Calculated properties

With PBE0, we obtain for Ag2Ga2SeS3 (space group P1) (+1.2% biaxial strain in the (001) plane) a computed band gap E$_g$ of 0.0 eV. With PBEsol, we obtain for TiAl$_2$SrO$_6$ (space group R32) a computed band gap E$_g$ of 1.9 eV. With WC, we obtain for ordered PdSi$_{0.25}$Ge$_{0.75}$ (space group I4mm) (uniaxial strain ∥ [100]: -1.6%) a computed band gap E$_g$ of 0.0 eV. With PBE, we obtain for rutile MnF$_2$ a computed band gap E$_g$ of 2.4 eV. In experiments on it, the band gap is 9.0 eV (rutile). Calculations on Al$_2$GaSrSi (space group P$\bar{3}$m1) (uniaxial strain ∥ [1$\bar{1}$00]: -1%) with PBE yield a computed band gap E$_g$ of 0.0 eV. Calculations on Mg3HgS4 (space group P3m1) (on the lattice of Cd3HgS4) with HSE06@PBE yield a computed band gap E$_g$ of 2.0 eV. Calculations on In$_2$NP (space group P3m1) (+4.5% [1$\bar{1}$00]/[0001] shear strain) with PBE yield a computed band gap E$_g$ of 0.0 eV. With PBE+D3(BJ), we obtain for AgCs$_2$SbI$_6$ (space group P4/mmm) (pressurized to 2 GPa) a computed band gap E$_g$ of 0.0 eV.